Calculated properties

NaCaMgZrCo3Si3 (#129)
functional: r²SCAN
volume: 18.1 Å³/atom

Ba2Mg4Ge3 (P-62m)
functional: r²SCAN
volume: 25.9 Å³/atom

Cs7SbTe2 (#11)
functional: r2SCAN+rVV10
volume: 53.6 Å³/atom

Sr16AuHf15O48 (#2)
functional: r²SCAN
volume: 13.6 Å³/atom